r²SCAN+rVV10 gives Ba4LaSbTe4 (space group I4/mmm, #139) a density of 5.32 g/cm³, an energy above competing phases of 51 meV/atom and a cohesive energy of 4.54 eV/atom.
r²SCAN+rVV10 gives NaAuS2 (space group C2/m, #12) a density of 5.32 g/cm³, an energy above competing phases of 34 meV/atom and a cohesive energy of 3.35 eV/atom.
DFT-PBE gives LiRuAs (space group P4/nmm, #129) a density of 6.09 g/cm³, an energy above competing phases of -70 meV/atom, a cohesive energy of 4.30 eV/atom and a states at Fermi level of 0.34 per eV per atom.
r²SCAN+rVV10 predicts that LuCuTe2 (space group P2_1/m, #11) has a density of 7.76 g/cm³, an energy above competing phases of 44 meV/atom and a cohesive energy of 4.38 eV/atom.
DFT-r2SCAN predicts that Al3B4 (space group Immm, #71) has a density of 3.16 g/cm³, a cohesive energy of 5.02 eV/atom and a states at Fermi level of 0.151 per eV per atom.
DFT-r2SCAN gives Re2Pt (space group Cmcm, #63) a density of 21.39 g/cm³, an energy above competing phases of 59 meV/atom, a cohesive energy of 7.11 eV/atom and a states at Fermi level of 0.48 per eV per atom.
DFT-r2SCAN predicts that ordered Hf0.5Ti1.5Sn (space group P-6m2, #187) has a density of 8.15 g/cm³, an energy above competing phases of 38 meV/atom, a cohesive energy of 4.87 eV/atom and a states at Fermi level of 0.09 per eV per atom.
DFT-r2SCAN predicts that double perovskite Ba2ScTaO6 has a density of 7.09 g/cm³, an energy above competing phases of -103 meV/atom and a cohesive energy of 6.81 eV/atom.
DFT-r2SCAN gives Ag2HgO2 (space group C2/c, #15) a density of 8.25 g/cm³, an energy above competing phases of 45 meV/atom and a cohesive energy of 2.60 eV/atom.
r²SCAN+rVV10 gives YOBr3 (space group P2_1, #4) a density of 4.65 g/cm³, an energy above competing phases of 24 meV/atom and a cohesive energy of 4.26 eV/atom.
DFT-r2SCAN predicts that LaScZr (space group R3m, #160) has a density of 5.56 g/cm³ and a states at Fermi level of 1.448 per eV per atom.
r²SCAN+rVV10 predicts that K2PbS2 (space group P-3m1) has a density of 3.97 g/cm³ and a cohesive energy of 3.16 eV/atom.
DFT-r2SCAN predicts that LaOs2Ge7 (space group Cmmm, #65) has a density of 8.43 g/cm³, a cohesive energy of 4.88 eV/atom and a states at Fermi level of 0.534 per eV per atom.
r²SCAN+rVV10 predicts that KMgGeP2 (space group C2/m, #12) has a density of 2.79 g/cm³ and a cohesive energy of 3.29 eV/atom.
DFT-r2SCAN predicts that TcBe2 (space group P-62m, #189) has a density of 5.91 g/cm³, an energy above competing phases of 781 meV/atom, a cohesive energy of 4.26 eV/atom and a states at Fermi level of 0.63 per eV per atom.
r²SCAN+rVV10 predicts that Pb(SCN)Cl (space group Pnma, #62) has a density of 4.88 g/cm³, an energy above competing phases of 173 meV/atom and a cohesive energy of 4.41 eV/atom.